We ran rev-vdW-DF2 on Ir(MeCp)(cod) adsorbed on Ir(111) precovered with 5.6 NH per nm² (1.61 nm² cell, cod: 1,5-cyclooctadiene) (remark: the layer has a lower arrangement that the search missed; the search may have missed a lower arrangement of the layer) and found that its q_Bader(ads) is -0.02 e, its adsorption-induced work function change is -0.04 eV and its upper end of the adsorbate's harmonic vibrational spectrum is 3147 cm^-1.
When an N atom (in C12H30HfN3; bonded to 2 C and Hf) of the adsorbed product of the step O-H* + Hf(NEt2)4 → O-Hf(NEt2)3* + HNEt2 on hydroxylated (-111) face of monoclinic-phase HfO2 bearing 2.3 terminal and 2.3 bridging OH groups per square nanometer (coverage 0.76 per nm²) is calculated with PBEsol ΔSCF on r²SCAN+rVV10 geometries (remark: its lab check passed, but had no case like this; the product may have lower forms), the N 1s XPS peak position on a binding-energy scale zeroed at the adsorbate-free surface's vacuum level and calibrated with one measured line is 402.57 eV.
When one HF molecule on free-standing monolayer 1H-MoS2 with one S vacancy in the upper face (in its physisorption well on the upper side) is calculated with r²SCAN+rVV10, the height of its centre of mass above the sheet's mid-plane is 3.33 Å, the centre-of-mass distance from the centre of the defect measured parallel to the sheet is 0.03 angstrom, the angle between the line from the molecule's F to its H and the normal that points away from the sheet is 178 degrees, the net charge of the molecule from Bader analysis is -0.09 e, the distance between the closest pair of molecule H and sheet Mo atoms is 3.01 angstrom and the F-H bond length in the molecule is 0.944 Å.
When (cyclopentadienyl)tris(dimethylamido)hafnium adsorbed on a full inhibitor layer of iodoethane (bound by EtI → C2H4* + I* + ½ H2; 2.7 per nm²), less one molecule per cell, on pristine W(110) (1.48 nm² cell) is calculated with r²SCAN+rVV10 (remark: not checked against measurements; the inhibitors move aside, over an unknown barrier; the reference layer relaxed to a lower form), the molecular ΔE_ads (negative for binding) is -1.33 eV.
We ran RPA@PBEsol//r²SCAN+rVV10 on AlCl3 on dried a-SiO2, free OH density 1.4 × 10¹⁴ cm⁻², with strained, exposed Si (coverage 0.69 per nm², intact) (remark: not checked against measurements; one small patch, and a learned potential made the glass; counts from the monomer, though the vapour can be largely dimers; the surface is metastable, as it has a lower form; at best metastable, as a reacted form is lower in r2SCAN+rVV10) and found that its adsorption energy, defined as E(adsorbate/surface) − E(surface) − E(free adsorbate) is -1.39 eV.
When gaseous Hf(NEtMe) (name: (ethylmethylamido)hafnium) is calculated with ωB97X-D3(BJ), the net Hirshfeld charge on the Hf atom is 0.12 e, the NMeEt ligand charge (Hirshfeld) is -0.12 e, the Hirshfeld ρs(Hf) is 0.98 and the spin population on the NMeEt fragment from Hirshfeld analysis is 0.02.
We ran ωB97M-V without VV10//ωB97X-D3(BJ) on gaseous SiHMe(OEt)2 (name: diethoxy(methyl)silane (DEMS)) (remark: not checked against measurements) and found that its mean static electronic polarizability ⟨α⟩ is 14.3 Å³.
When an anatase TiO2 supercell of 8 formula units with 2 V substituting for Ti and 2 N for O (lowest arrangement found, stress-free, space group P21, the ideal anatase cell's axes a ≤ b, single domain at 0 K and fixed strain) is calculated with DFT-LDA (remark: the same calculation in r2SCAN+rVV10 missed its lab check; the cell is polar, so this may be a frozen ferroelectric's response), the avg. static dielectric constant κ is 39.0, the static dielectric tensor component εaa is 43.3, the static εr along b is 43.3 and the c-axis static dielectric constant is 30.6.